First-principles data

tetragonal CsKS (P4_2/mmc) | MACE-MPA-0 (machine-learned potential) | volume 41.2 Å³/atom
Li4AgCl5 (R-3m) | WC | calculated smallest direct gap 3.248 eV
NaSrIrH6 (P3m1) | r2SCAN+rVV10 | volume 11.1 Å³/atom
monoclinic CdN6 (C2), +2.4% uniaxial strain along [100] | DFT (r2SCAN) | longest distance from N to its first shell of neighbours 1.199 Å | mean transverse strain -0.362 %
rhombohedral Ba4MgTe5 (R-3m) | hybrid DFT (HSE06) | calculated smallest direct gap 2.566 eV | hole mass (harmonic mean over directions) 0.491 m_e
monoclinic Ag3TiF7 (Cm) | LC-ωPBE | calculated smallest direct gap 9.735 eV
cubic TaNiCo4 (F-43m) | r2SCAN+rVV10 | magnetic moment 1.03 μB/atom
orthorhombic BrCl (Cmcm) | HSE06+D3 | lattice constant a 6.970 Å | lattice constant b 4.920 Å | lattice constant c 7.642 Å | density 2.923 g/cm³ | mean distance to the nearest neighbour 2.372 Å | shortest distance from Cl to its first shell of neighbours 2.372 Å
Sn3C (P-3m1) | HSE12s | volume 23.5 Å³/atom
monoclinic ZnHg4SSeTe3 (Cm), on the lattice of CdHg4SSeTe3 | HISS | calculated band gap 0.25 eV
NaYO2 (P63/mmc) | DFT (r2SCAN) | density 4.263 g/cm³ | mean distance to the nearest neighbour 2.351 Å | lattice constant a 3.391 Å | lattice constant c 11.26 Å | mean distance from the Na site to its 6 nearest neighbours 2.553 Å
tetragonal ordered Sc0.75Ga0.25N (I4/mmm), at 10 GPa | rSCAN | calculated band gap 0.89 eV